- β-Si3N4(0001) with 6.0 OH and 6.0 NH per nm², carrying the product of Ru(chd)(CO)3 → Ru(chd)(CO)2* + CO, reaction Ru(chd)(CO)2* + H2 → Ru(chd)(CO)2(H2) (which leaves the surface), 1.50 nm² periodic slab model: r2SCAN+rVV10 (remark: not checked against measurements; the reference surface relaxed to a lower form; the slab has a lower form) E_TS − E_IS, with the adsorbed state as initial state (IS) 0.42 eV, apparent activation energy relative to the separated reactants 0.34 eV, E(adsorbed products) − E(separated reactants) -0.27 eV, reaction energy to the fully separated products, referenced to the separated reactants 0.34 eV, ΔE_des (gaseous product) 0.61 eV
- pristine W-terminated WC(0001) surface, reaction HfCp(NMe2)3 → C11H22HfN3* + H* (by C-H scission; HfCp(NMe2)3 = (cyclopentadienyl)tris(dimethylamido)hafnium), 0.88 nm² periodic slab model: RPBE//r2SCAN+rVV10 (remark: r2SCAN+rVV10 missed its lab check on barriers; crowded by its periodic images) E_TS − E_IS, with the adsorbed state as initial state (IS) 0.62 eV, apparent activation energy relative to the separated reactants 1.00 eV